DFT results

Within rev-vdW-DF2//r2SCAN+rVV10, the reaction Ru(EtCp)2 → C14H17Ru* + H* (by C-H scission; Ru(EtCp)2 = bis(ethylcyclopentadienyl)ruthenium) at a full inhibitor layer of methanethiol (bound by MeSH → CH3S* + ½ H2; 6.3 per nm²), less one molecule per cell, on clean Ru(0001) surface (1.57 nm² supercell) (remark: not checked against measurements) is found to have a transition-state energy (relative to the separated reactants) of 0.70 eV, an activation barrier (from the adsorbed state) of 1.37 eV, a shift of the transition-state energy by the inhibitor (inhibited less uninhibited surface, each at its best site) of 2.54 eV and a reaction energy (from the separated reactants to the adsorbed products) of 0.15 eV. The etch step (*Ge)SiCl3 + Cl(g) → *Ge• + SiCl4(g) (Cl• breaking the last Si-Ge back bond, from the Si side; once the site has reacted with 2 Cl2; Ge in place of two of the site's Si neighbours) on Si(100)-(2×1):Cl with one Cl on each dimer atom (1.18 nm² surface cell) was studied in rev-vdW-DF2//r2SCAN+rVV10 (remark: r2SCAN+rVV10 missed its lab check on barriers; includes the strain of a crowded layer; semilocal DFT tends to lower or remove radicals' barriers; without the halogen atom's spin-orbit coupling), where its transition-state energy (relative to the separated reactants) equals -0.17 eV.